{"compound": "Ag2ScInO4", "space_group": "P-3m1", "method": "r²SCAN with spin–orbit coupling", "remark": "The undoped crystal's own electrons and holes change the coefficient by 10 μV/K or more up to 10¹⁸ per cm³ at 900 K, and the second set's often at heavier doping and lower temperature too. Those values hang on the gap, and on giving electrons and holes the same relaxation time. r2SCAN usually makes a gap too narrow. HSE06 gives these bands a gap of 2.16 eV", "ni at 900 K [per cm³]": 8.6e+16}
{"compound": "PdHgCs2Cl6", "space_group": "#139", "method": "r²SCAN with spin–orbit coupling", "remark": "The undoped crystal's own electrons and holes change the coefficient by 10 μV/K or more up to 10¹⁸ per cm³ at 900 K, and the second set's often at heavier doping and lower temperature too. Those values hang on the gap, and on giving electrons and holes the same relaxation time. r2SCAN usually makes a gap too narrow. HSE06 gives these bands a gap of 2.15 eV", "ni at 600 K [per cm³]": 6e+15, "ni at 900 K [per cm³]": 4.2e+17}
{"compound": "RhAsTe", "space_group": "#198", "method": "r²SCAN with spin–orbit coupling", "remark": "The undoped crystal's own electrons and holes change the coefficient by 10 μV/K or more up to 10¹⁸ per cm³ at 600 K and up to 10¹⁹ at 900 K, and the second set's often at heavier doping and lower temperature too. Those values hang on the gap, and on giving electrons and holes the same relaxation time. r2SCAN usually makes a gap too narrow. HSE06 gives these bands a gap of 0.96 eV", "ni at 600 K [per cm³]": 3.7e+17, "ni at 900 K [per cm³]": 6.4e+18}
{"compound": "cubic Laves phase BiAu2", "method": "r²SCAN with spin–orbit coupling", "remark": "The undoped crystal's own electrons and holes change the coefficient by 10 μV/K or more up to 10²¹ per cm³ at 300 K, up to 10²¹ at 600 K and up to 10²¹ at 900 K, and the second set's often at heavier doping and lower temperature too. Those values, of which some even have their sign reversed, hang on the overlap, and on giving electrons and holes the same relaxation time. r2SCAN can close a real gap", "ni at 300 K [per cm³]": 1.7e+21, "ni at 600 K [per cm³]": 1.7e+21, "ni at 900 K [per cm³]": 1.8e+21}
{"compound": "LaS2", "space_group": "Pnma", "method": "r²SCAN with spin–orbit coupling", "remark": "The undoped crystal's own electrons and holes change the coefficient by 10 μV/K or more up to 10¹⁸ per cm³ at 900 K, and the second set's often at heavier doping and lower temperature too. Those values hang on the gap, and on giving electrons and holes the same relaxation time. r2SCAN usually makes a gap too narrow. HSE06 gives these bands a gap of 1.30 eV", "ni at 600 K [per cm³]": 1e+16, "ni at 900 K [per cm³]": 3.5e+17}
{"compound": "Ba6Ge2NF", "space_group": "P21/c", "method": "r²SCAN with spin–orbit coupling", "remark": "The undoped crystal's own electrons and holes change the coefficient by 10 μV/K or more up to 10¹⁸ per cm³ at 600 K and up to 10¹⁹ at 900 K, and the second set's often at heavier doping and lower temperature too. Those values hang on the gap, and on giving electrons and holes the same relaxation time. r2SCAN usually makes a gap too narrow. HSE06 gives these bands a gap of 0.78 eV", "ni at 300 K [per cm³]": 2.5e+14, "ni at 600 K [per cm³]": 3.1e+17, "ni at 900 K [per cm³]": 4.9e+18}
{"compound": "Al2MgSe4", "space_group": "#166", "method": "r²SCAN with spin–orbit coupling", "ni at 900 K [per cm³]": 2e+15}
{"compound": "HoAl3", "space_group": "Pm-3m", "method": "r²SCAN with spin–orbit coupling", "remark": "The undoped crystal's own electrons and holes change the coefficient by 10 μV/K or more up to 10²¹ per cm³ at 300 K, up to 10²¹ at 600 K and up to 10²¹ at 900 K, and the second set's often at heavier doping and lower temperature too. Those values, of which some even have their sign reversed, hang on the overlap, and on giving electrons and holes the same relaxation time. r2SCAN can close a real gap. In the DFT code and without spin-orbit coupling, HSE06 gives these bands no gap", "ni at 300 K [per cm³]": 5.5e+21, "ni at 600 K [per cm³]": 5.6e+21, "ni at 900 K [per cm³]": 5.6e+21}
{"compound": "half-Heusler NiHoSb", "method": "r²SCAN with spin–orbit coupling", "remark": "The undoped crystal's own electrons and holes change the coefficient by 10 μV/K or more up to 10¹⁹ per cm³ at 600 K and up to 10²⁰ at 900 K, and the second set's often at heavier doping and lower temperature too. Those values hang on the gap, and on giving electrons and holes the same relaxation time. In the DFT code and without spin-orbit coupling, HSE06 gives these bands a gap of 0.44 eV", "ni at 300 K [per cm³]": 2.4e+16, "ni at 600 K [per cm³]": 2.9e+18, "ni at 900 K [per cm³]": 1.9e+19}
{"compound": "VAgTeO6", "space_group": "#163", "method": "r²SCAN with spin–orbit coupling", "remark": "The undoped crystal's own electrons and holes change the coefficient by 10 μV/K or more up to 10¹⁹ per cm³ at 300 K, up to 10²⁰ at 600 K and up to 10²¹ at 900 K, and the second set's often at heavier doping and lower temperature too. Those values, of which some even have their sign reversed, hang on the gap, and on giving electrons and holes the same relaxation time. r2SCAN usually makes a gap too narrow. HSE06 gives these bands a gap of 1.08 eV", "ni at 300 K [per cm³]": 4.1e+18, "ni at 600 K [per cm³]": 6e+19, "ni at 900 K [per cm³]": 2e+20}
{"compound": "Ag2SrBaP2", "space_group": "#164", "method": "HSE06 with spin–orbit coupling", "ni at 600 K [per cm³]": 7.1e+16, "ni at 900 K [per cm³]": 1.3e+18}
{"compound": "Mo2Se3S", "space_group": "#187", "method": "r²SCAN with spin–orbit coupling", "remark": "The undoped crystal's own electrons and holes change the coefficient by 10 μV/K or more up to 10¹⁹ per cm³ at 600 K and up to 10¹⁹ at 900 K, and the second set's often at heavier doping and lower temperature too. Those values, of which some even have their sign reversed, hang on the gap, and on giving electrons and holes the same relaxation time. r2SCAN usually makes a gap too narrow", "ni at 300 K [per cm³]": 7.7e+15, "ni at 600 K [per cm³]": 1.1e+18, "ni at 900 K [per cm³]": 8e+18}
{"compound": "Ag2Se", "space_group": "#62", "method": "r²SCAN with spin–orbit coupling", "remark": "The undoped crystal's own electrons and holes change the coefficient by 10 μV/K or more up to 10¹⁹ per cm³ at 300 K, up to 10²⁰ at 600 K and up to 10²⁰ at 900 K, and the second set's often at heavier doping and lower temperature too. Those values hang on the gap, and on giving electrons and holes the same relaxation time. r2SCAN usually makes a gap too narrow. HSE06 gives these bands a gap of 0.28 eV", "ni at 300 K [per cm³]": 6.6e+18, "ni at 600 K [per cm³]": 3.4e+19, "ni at 900 K [per cm³]": 7.4e+19}
{"compound": "CdI2-type NiO2", "method": "r²SCAN+U with spin–orbit coupling", "remark": "The undoped crystal's own electrons and holes change the coefficient by 10 μV/K or more up to 10¹⁸ per cm³ at 900 K, and the second set's often at heavier doping and lower temperature too. Those values hang on the gap, and on giving electrons and holes the same relaxation time. HSE06 gives these bands a gap of 2.48 eV", "ni at 900 K [per cm³]": 1.2e+17}
{"compound": "CuGeAsS", "space_group": "#160", "method": "r²SCAN with spin–orbit coupling", "remark": "The undoped crystal's own electrons and holes change the coefficient by 10 μV/K or more up to 10²⁰ per cm³ at 300 K, up to 10²⁰ at 600 K and up to 10²¹ at 900 K, and the second set's often at heavier doping and lower temperature too. Those values, of which some even have their sign reversed, hang on the overlap, and on giving electrons and holes the same relaxation time. r2SCAN can close a real gap. HSE06 gives these bands a gap of 0.40 eV", "ni at 300 K [per cm³]": 2.7e+19, "ni at 600 K [per cm³]": 6.5e+19, "ni at 900 K [per cm³]": 1.2e+20}
{"compound": "Al6Ge5", "space_group": "#167", "method": "r²SCAN with spin–orbit coupling", "remark": "The undoped crystal's own electrons and holes change the coefficient by 10 μV/K or more up to 10¹⁸ per cm³ at 600 K and up to 10¹⁹ at 900 K, and the second set's often at heavier doping and lower temperature too. Those values, of which some even have their sign reversed, hang on the gap, and on giving electrons and holes the same relaxation time. r2SCAN usually makes a gap too narrow. HSE06 gives these bands a gap of 0.78 eV", "ni at 300 K [per cm³]": 1.2e+14, "ni at 600 K [per cm³]": 1.9e+17, "ni at 900 K [per cm³]": 3.2e+18}
{"compound": "SnHgAg2Se2S2", "space_group": "#42", "method": "HSE06 with spin–orbit coupling", "ni at 300 K [per cm³]": 3.6e+13, "ni at 600 K [per cm³]": 4.2e+16, "ni at 900 K [per cm³]": 6.4e+17}
{"compound": "Ti2PbO6", "space_group": "#12", "method": "r²SCAN with spin–orbit coupling", "remark": "The undoped crystal's own electrons and holes change the coefficient by 10 μV/K or more up to 10¹⁸ per cm³ at 900 K, and the second set's often at heavier doping and lower temperature too. Those values hang on the gap, and on giving electrons and holes the same relaxation time. r2SCAN usually makes a gap too narrow. HSE06 gives these bands a gap of 2.24 eV", "ni at 900 K [per cm³]": 5.2e+16}
{"compound": "CoP2", "space_group": "#14", "method": "HSE06 with spin–orbit coupling", "ni at 600 K [per cm³]": 9.1e+16, "ni at 900 K [per cm³]": 2.4e+18}
{"compound": "spinel Zr3N4", "method": "r²SCAN with spin–orbit coupling", "remark": "The undoped crystal's own electrons and holes change the coefficient by 10 μV/K or more up to 10¹⁸ per cm³ at 900 K, and the second set's often at heavier doping and lower temperature too. Those values hang on the gap, and on giving electrons and holes the same relaxation time. r2SCAN usually makes a gap too narrow. HSE06 gives these bands a gap of 1.59 eV", "ni at 600 K [per cm³]": 9.4e+15, "ni at 900 K [per cm³]": 4.3e+17}
{"compound": "CdAg2GeTe2Se2", "space_group": "#5", "method": "HSE06 with spin–orbit coupling", "ni at 600 K [per cm³]": 1.7e+16, "ni at 900 K [per cm³]": 3.4e+17}
{"compound": "Mg3Hf2TiN6", "space_group": "C2/m", "method": "r²SCAN with spin–orbit coupling", "remark": "The undoped crystal's own electrons and holes change the coefficient by 10 μV/K or more up to 10¹⁸ per cm³ at 900 K, and the second set's often at heavier doping and lower temperature too. Those values hang on the gap, and on giving electrons and holes the same relaxation time. r2SCAN usually makes a gap too narrow. HSE06 gives these bands a gap of 1.73 eV", "ni at 600 K [per cm³]": 2.6e+15, "ni at 900 K [per cm³]": 1.9e+17}
{"compound": "Rb2C6O4Br2·2H2O", "space_group": "#14", "method": "r²SCAN with spin–orbit coupling", "remark": "The undoped crystal's own electrons and holes change the coefficient by 10 μV/K or more up to 10¹⁸ per cm³ at 900 K, and the second set's often at heavier doping and lower temperature too. Those values hang on the gap, and on giving electrons and holes the same relaxation time. r2SCAN usually makes a gap too narrow. HSE06 gives these bands a gap of 2.29 eV", "ni at 900 K [per cm³]": 1.1e+17}
{"compound": "Ba3BO3P", "space_group": "#194", "method": "r²SCAN with spin–orbit coupling", "ni at 900 K [per cm³]": 6.4e+15}